{"formula": "bilayer of GaSe-type GaInS2 (S-In-Ga-S from the bottom) on GaSe midway between AbbA BccB and AbbA CaaC stacking", "case": "stacking listed bottom to top, anions in uppercase, layers strained to a common in-plane lattice constant", "xc": "optB86b-vdW", "remark": "not checked against measurements; sensitive to the choice of valence shells", "ΔE vs. AbbA BccB stacking [meV per unit cell]": 14.02, "spacing of the atomic planes bounding the van der Waals gap [Å]": 3.214}
{"formula": "a parallel bilayer of GaS with its upper layer shifted 1/6 of the cell's long diagonal from AbbA AbbA stacking", "case": "at +4% biaxial strain, sites lettered from the bottom, anions in capitals, AbbA BccB is at 1/3", "xc": "r²SCAN+rVV10", "remark": "not checked against measurements", "ΔE vs. AbbA BccB stacking [meV per unit cell]": 48.87, "spacing of the atomic planes bounding the van der Waals gap [Å]": 3.535, "electrostatic potential offset between vacuum plateaus (top minus bottom) [mV]": 1.0}